Simulation summary

[DD-PBE0] fluorine incorporated in place of oxygen in a low-density amorphous InGaZnO4 network (mass density 4.75 g/cm³), first shell of the O site before the defect is introduced: Ga at 1.81 Å, In at 2.05 and 2.21 Å (remark: a learned potential made the glass; not checked against measurements; one site in one model; may include the glass's own relaxation): transition level below conduction band (+1/-1) = 0.29 eV
[rev-vdW-DF2] an adatom of Pd on free-standing monolayer h-BN (remark: the conduction band edge is a weakly bound state; such values missed their lab check): transition level below conduction band (+1/0) = 4.63 eV
[HISS] O interstitial in 1:3:2 (In:Ga:Zn) amorphous In-Ga-Zn oxide, site with a peroxide configuration at q = 0, O–Ga and O–In bonds of 1.89 and 2.13 Å on one O and 1.93 and 2.55 Å on the other, respectively (remark: a learned potential made the glass; not checked against measurements, and a related check on crystals missed; a single hole may be bound too weakly; one site in one model): transition level below conduction band (0/-1) = 0.98 eV, transition level below conduction band (-1/-2) = 2.29 eV, transition level above valence band (0/-1) = 2.70 eV, transition level above valence band (-1/-2) = 1.39 eV
[HISS] N on O's site in amorphous In-Ga-Zn oxide (In:Ga:Zn = 1:4:1), at an O site originally bonded to Ga at 1.82 Å, Ga at 1.83 Å, Zn at 2.02 Å (remark: a learned potential made the glass; not checked against measurements, and a related check on crystals missed; one site in one model; includes a lasting rearrangement of the glass): transition level below conduction band (+1/-1) = 1.33 eV, transition level above valence band (+1/-1) = 2.61 eV